{"formula": "Pnma NiSi(001) on Pm-3m Ca3BiN(110)", "xc": "r2SCAN+rVV10", "remark": "this method failed a lab check: work of separation", "work of interfacial separation [J m-2]": 1.75}
{"formula": "Ni₃Ge (110) [Pm-3m] deposited on Sr₃GeO (100) [Pnma]", "xc": "r2SCAN+rVV10", "remark": "this method failed a lab check: work of separation", "work of interfacial separation [J m-2]": 2.06}
{"formula": "Cu₃TaTe₄ (100) [P-43m] deposited on GaAs (110) [F-43m]", "xc": "r2SCAN+rVV10", "work of interfacial separation [J m-2]": 0.505, "closest atomic contact across the interface [Å]": 2.32, "potential step due to the interface dipole [eV]": 0.234}
{"formula": "Ag (111) [Fm-3m] deposited on Nb₃Te (111) [Pm-3n]", "xc": "r2SCAN+rVV10", "work of interfacial separation [J m-2]": 2.56, "closest atomic contact across the interface [Å]": 2.83, "Φ(Ag) − Φ(Nb₃Te) [eV]": 0.988}
{"formula": "I4/mmm In(001) on Pnma TiSi(210)", "xc": "r2SCAN+rVV10", "work of interfacial separation [J m-2]": 1.46, "closest atomic contact across the interface [Å]": 2.71, "Φ(In) − Φ(TiSi) [eV]": -0.479}
{"formula": "LiC (011) [Immm] deposited on RbBr (100) [Fm-3m], coincidence cell 2", "xc": "r2SCAN+rVV10", "work of interfacial separation [J m-2]": 0.251, "closest atomic contact across the interface [Å]": 2.66, "potential step due to the interface dipole [eV]": 0.327}
{"formula": "Na (111) [Im-3m] deposited on MoSi₂ (110) [I4/mmm], coincidence cell 4", "xc": "r2SCAN+rVV10", "work of interfacial separation [J m-2]": 1.05, "closest atomic contact across the interface [Å]": 2.81, "Φ(Na) − Φ(MoSi₂) [eV]": -1.47}
{"formula": "TaC (100) [Fm-3m] deposited on HfC (100) [Fm-3m]", "xc": "r2SCAN+rVV10", "work of interfacial separation [J m-2]": 4.51, "closest atomic contact across the interface [Å]": 2.22, "Φ(TaC) − Φ(HfC) [eV]": -0.415}
{"formula": "Bi₂Se₃ (0001) [R-3m] deposited on SrCl₂ (111) [Fm-3m]", "xc": "r2SCAN+rVV10", "work of interfacial separation [J m-2]": 0.163, "closest atomic contact across the interface [Å]": 3.42, "potential step due to the interface dipole [eV]": 0.0815}
{"formula": "AlGaAs₂ (112) [P-4m2] [zincblende (110)] deposited on LaSeF (10-10) [P6₃/mmc]", "xc": "r2SCAN+rVV10", "work of interfacial separation [J m-2]": 0.655, "closest atomic contact across the interface [Å]": 1.73, "potential step due to the interface dipole [eV]": 1.19}
{"formula": "Fd-3m ZrMo2(100) on P4/mmm FeNi(001)", "xc": "r2SCAN+rVV10", "work of interfacial separation [J m-2]": 4.36, "closest atomic contact across the interface [Å]": 2.44, "Φ(ZrMo₂) − Φ(FeNi) [eV]": -0.974}
{"formula": "Fd-3m MgCu2(111) on Fm-3m Pt(111)", "xc": "r2SCAN+rVV10", "work of interfacial separation [J m-2]": 4.43, "closest atomic contact across the interface [Å]": 2.57, "Φ(MgCu₂) − Φ(Pt) [eV]": -1.79}
{"formula": "LaZn (110) [Pm-3m] deposited on CoSi₂ (110) [Fm-3m]", "xc": "r2SCAN+rVV10", "work of interfacial separation [J m-2]": 3.35, "closest atomic contact across the interface [Å]": 2.52, "Φ(LaZn) − Φ(CoSi₂) [eV]": -1.78}
{"formula": "P63mc GaN(11-20) on F-43m ZnS(110), fit 2", "xc": "r2SCAN+rVV10", "work of interfacial separation [J m-2]": 0.699, "closest atomic contact across the interface [Å]": 1.98, "potential step due to the interface dipole [eV]": -0.649}
{"formula": "YAlO₃ (001) covered by Sb (0001)", "xc": "r2SCAN+rVV10", "remark": "this method failed a lab check: a work of adhesion's change between two substrates", "work of separation (WoS) [J m-2]": 0.430, "adhesion energy W_ad (capped at twice the metal's surface energy) [J m-2]": 0.432}
{"formula": "Ag (111) [Fm-3m] deposited on Bi₂O₂Se (103) [I4/mmm]", "xc": "r2SCAN+rVV10", "remark": "this method failed a lab check: work of separation", "work of interfacial separation [J m-2]": 0.971}